DFT results

Mn5Si3-type Si3Zr5 (space group P6_3/mcm, No. 193), cadmium at the zirconium position (15-fold site), on 1 of 20 sublattice sites by optB88-vdW (remark: doubtful: it includes the strain energy of another functional's geometry) → substitution energy 1.8 eV